First-principles data

Task: estimate the SevenNet-0 (machine-learned potential) result for V4RhAu3 (#139).
Answer: G_Hill 38.46 GPa, polycrystalline Young's modulus (Hill) 107.0 GPa, elastic stiffness c11 219.5 GPa, elastic stiffness c12 144.7 GPa, elastic stiffness c13 131.2 GPa and elastic stiffness c33 220.4 GPa

Task: estimate the r²SCAN result for scheelite-type CaMoO4 (-1.5% uniaxial strain along [110]).
Answer: lowest zone-center optical phonon frequency (negative if imaginary) 111.0 cm-1